crystal & space group & case & method & remark & result \\
\hline
180° domain boundary on (10-10) in wurtzite MgS & - & IDB* (zigzag) inversion domain wall, biaxial strain -3% normal to the polar axis & DFT-r2SCAN & not checked against measurements & DW energy 104.7 mJ/m²; domain-wall migration barrier per unit area 267.2 mJ/m²; polarization difference across the domain wall 122.1 μC/cm2 \\
dissociation of adsorbed CH3NH into adsorbed CH3 and NH on Ni/Si-terminated NiSi(010) (lattice parameters b < a < c) & - & - & r²SCAN+rVV10//rev-vdW-DF2 & the same calculation in rev-vdW-DF2 missed its lab check & reaction barrier measured from the adsorbed reactant 1.91 eV \\
the gas-phase ion-pair formation e⁻ + NbF2Cl2 → NbFCl2⁺ + F⁻ + e⁻ & - & - & CCSD(T)//ωB97X-D3(BJ) & not checked against measurements & thermochemical threshold at 0 K 10.40 eV \\
gaseous InMe2I⁺ & - & doublet, cation of: iododimethylindium & ωB97X-D3(BJ) & - & centre-to-ligand In–C distance 2.097 Å; In–I interatomic distance 2.959 Å; C–In–C valence angle 164 °; C–In–I angle 98 ° \\
bare Al(111) & - & Hf atom (bonded to 4 Cl, and to 3 Al of the surface) of intact adsorbed HfCl4, coverage 0.91 per nm² & PBEsol ΔSCF on r²SCAN+rVV10 geometries & not checked against measurements; less sure for a transition metal in a compound & ΔBE(Hf 4f7/2) vs. Hf bonded to 4 Cl in gas-phase HfCl4, after adding the work function Φ of the adsorbate-free surface -4.11 eV \\
reaction of HF2⁻ with Si(OSiH3)2(GeH3)-GeH3 in water, breaking the Si–Ge bond (cluster model of native-oxide-covered SiGe) & - & 3 added explicit waters, c(etchant) = 1 mol/L, along the associative path & ωB97M-V/SMD//B3LYP-D4 & this method missed its lab check & E_elec(RC) rel. to isolated reactants -29.3 kJ mol⁻¹; electronic energy of the first saddle point (Si–F bond formation) measured from the separated reactants -22.0 kJ mol⁻¹; electronic energy of INT1 (adduct) relative to the isolated reactants -41.8 kJ mol⁻¹; electronic energy of the second transition state (Si–Ge bond breaking) with respect to the isolated reactants -23.3 kJ mol⁻¹; ΔE_elec of INT2 (bond broken, new group on the center) vs. separated reactants -43.9 kJ mol⁻¹; electronic energy of the third transition state (hydrogen transfer) with respect to the separated reactants -10.9 kJ mol⁻¹ \\
gas-phase reaction CH3CH2NHCH3 → CH3CH2NH + CH3 & - & - & r²SCAN-D4//PBE0-D3(BJ) & not checked against measurements & reaction enthalpy at 298 K 303.3 kJ mol⁻¹ \\
Cu3Au-type Cu3Pd & - & monocrystalline, zero surface specularity, mean over crystallographic orientations & r²SCAN + a Boltzmann size-effect model & not checked against measurements; its bulk resistivity comes from a calculation that missed its lab check & square-wire resistivity at 295 K and 5 nm linewidth 19.0 μΩ cm; square-wire resistivity at 295 K and 10 nm linewidth 11.0 μΩ cm; square-wire resistivity at 295 K and 20 nm linewidth 6.85 μΩ cm; square-wire resistivity at 295 K and 50 nm linewidth 4.32 μΩ cm \\
Si(100)-(2×1), with one Cl on each dimer atom & - & etch step (*Si)2(*SiCl)Si• + CH3F(g) → (*Si)2(*SiCl)SiF + CH3(g) (the dangling bond taking F from CH3F), 1.18 nm² cell & HSE06-D3(BJ)//r²SCAN+rVV10 with a ωB97M-V cluster correction & not checked against measurements & E_ads of the reactant (negative if bound) -0.20 eV; reaction energy ΔEr (free reactants → free products) -0.87 eV; E(adsorbed products) − E(separated reactants) -0.98 eV; E_des of the gaseous product 0.10 eV \\
reaction Ni(acac)2* → Ni(acac)* + acac* on Al/Ni-terminated NiAl(110) precovered with 12.2 Al per nm² & - & 1.64 nm² cell, acac: acetylacetonate & rev-vdW-DF2 & this method missed its lab check on clean surfaces' barriers; the barrier may be far too high, as the path may not begin at the reactant's lowest pose; the saddle has no imaginary mode on a rigid slab; the saddle is mainly another motion than the bond's breaking & transition-state energy referenced to the vapor-phase reactant -2.80 eV \\
LaNi4Si & No. 65 & DFT-r2SCAN optimised structure, c0 < a0 < b0 & DFT-HSE06 & - & vF (Fermi-surface average) 4.89 ×10⁵ m/s \\
ferroelectric LiO3Ta & No. 161 & point defect Hf_Li & DD-RSH-CAM & this charge state isn't settled & dNN(Hf–O) at q = +3 2.03 Å; displacement of Hf from the lattice site in charge state +3 0.02 Å; dNN(Hf–O) at q = +2 2.05 Å; displacement of Hf from the lattice site in charge state +2 0.17 Å \\
wurtzite Al0.75Sc0.25N doped with 4.17% Lu on the cation sites & - & zero stress, single Al34Sc12Lu2N48 SQS, homogeneous polarization switching via the nonpolar h-BN-like phase & r²SCAN+rVV10 & this method missed its lab check; real films switch at far lower fields & intrinsic Ec from the steepest slope of the path (forward) 17.1 MV/cm; intrinsic coercive field for backward switching, from the steepest slope of the energy path 16.2 MV/cm \\
Langmuir–Hinshelwood reaction between C6H6* and O* giving cyclo[CCHCHCHCHCH]* and OH* on W(110) & - & - & r²SCAN+rVV10//rev-vdW-DF2 & not checked against measurements & ΔEr (each adsorbed species calculated separately) 1.31 eV \\
tetragonal (P42/nmc) HfO2 doped with 6.25 at.% Ti (cation basis) & - & fully relaxed Hf30Ti2O64 supercell, one special quasi-random structure & DFT-PBEsol & not checked against measurements & shortest pseudocubic lattice parameter 5.045 Å; intermediate-length cell edge in the pseudocubic setting 5.045 Å; longest pseudocubic lattice parameter 5.178 Å \\
amorphous 5:1:3 indium-gallium-zinc oxide & - & metal atom (of those within 4 Å) whose 1s level changes most at an O vacancy (charge +2) & LAK on r²SCAN geometries & such values missed their lab check; a learned potential made the glass; most sites include a lasting rearrangement of the glass & average magnitude of C_Q(⁶⁷Zn) over 6 such Zn sites 46.2 MHz; smallest absolute ⁶⁷Zn quadrupole coupling constant C_Q among 6 sites occupied by Zn 18.7 MHz; max abs(C_Q) of ⁶⁷Zn over 6 sites where the atom is Zn 57.2 MHz; standard deviation (1σ) of the magnitude of the ⁶⁷Zn quadrupolar coupling constant C_Q over 6 Zn sites 14.1 MHz \\
aqueous-phase reaction C5H8O2 = C5H7O2⁻ + H⁺ & - & ligand, in any protonation state: acetylacetonate & ωB97M-V/C-PCM//B3LYP-D4 with no outer waters and a literature proton hydration energy & the same calculation in ωB97M-V/SMD missed its lab check & dissociation constant (pKa, 25 °C) 14.7 \\
surface reaction cyclo[CH(SiI2)CHCHCHCH]* → cyclo[CH(SiI)CHCHCHCH]* + I* over the Si-terminated (111) plane of NiSi2 & - & - & harmonic transition-state theory on optB88-vdW//rev-vdW-DF2 & the same calculation in rev-vdW-DF2 missed its lab check on barriers & log10 of the forward rate constant in s⁻¹ at 200 °C 7.2; log10 of the forward rate constant in s⁻¹ at 300 °C 8.2; log10 of the forward rate constant in s⁻¹ at 400 °C 8.9; log10 of the reverse reaction rate per site in s⁻¹ at unit coverages and 300 °C 7.8 \\
amorphous 3:1:1 indium-gallium-zinc oxide & - & Ga atom (bonded to 5 O; 3.87 Å from the defect) at interstitial H (charge -1; as a hydroxyl; nearest metals In at 2.7 Å, In at 2.7 Å, In at 3.0 Å, In at 3.3 Å and In at 3.5 Å) & DFT-r2SCAN & not checked against measurements; a learned potential made the glass; it may ionize in a larger cell; metals trap two of the electrons, and in HSE06 such forms are almost never as stable as charge +1; without the cell's charged background, about 0.2 eV higher per unit of positive charge; with the core hole its sign may differ & Ga 1s BE shift (initial state only) vs. mean Ga BE of the defect-free film -0.26 eV; change in the atom's initial-state Ga 1s binding energy on introducing the defect -0.03 eV \\
gaseous SiH2Et⁻ & - & singlet, anion of: ethyldihydridosilicon & ωB97X-D3(BJ) & - & Si Hirshfeld charge -0.35 e; net Hirshfeld charge on each monatomic H ligand of the central Si -0.16 e; net Hirshfeld charge on the Et ligand -0.34 e \\
PdSb3Zr2 & No. 115 & DFT-r2SCAN optimised crystal structure & LAK & - & Sharvin conductance per unit area through the (001) plane 0.149 ×10¹⁵ S/m²; Sharvin conductance per unit area through the (100) plane 0.475 ×10¹⁵ S/m²; Sharvin conductance per unit area through the (110) plane 0.411 ×10¹⁵ S/m²; Sharvin conductance per unit area through the (101) plane 0.437 ×10¹⁵ S/m²; Sharvin conductance per unit area through the (111) plane 0.396 ×10¹⁵ S/m² \\
surface reaction CoCl2(ads) + BH2(ads) → CoCl(ads) + BH2Cl(ads) on Co(0001) & - & - & rev-vdW-DF2 & the saddle is only one stage's, and another may be higher; DFT didn't follow the whole path & d(Co–Cl) at the transition state for the bond being cleaved 3.00 Å; chlorine-boron distance in the activated complex (bond being formed) 1.87 Å; ν_imag of the transition state (magnitude, slab frozen) 34 cm-1; net adsorbate charge at the transition state from Bader analysis -0.63 e; zero-point energy correction to the forward activation energy 0.03 eV \\
bare Cu2O(111) surface & - & ordered monolayer of the carboxylic acid C12H24O2 (R-COOH → RCOO* + H*, R = undecyl, H* on a surface anion), 4.84 molecules/nm², 3 per cell & rev-vdW-DF2 & a non-stoichiometric surface may be more stable; not every molecule is bonded to the surface; protons moved, so the layer isn't quite the equation's product; includes a rearrangement of the surface & number of gauche torsions along the tails, Ng 0 per cell; average number of molecule–surface bonds 0.67 per molecule; mean O_ads–Cu_surf bond length 1.87 Å \\
wurtzite GaN with 4.17% Be on the cation sublattice and 4.17% O on the anion sublattice & - & fully relaxed Ga46Be2N46O2 supercell, one special quasi-random structure & DFT-r2SCAN & not checked against measurements & longitudinal acoustic velocity along c (open circuit) 8.17 km/s \\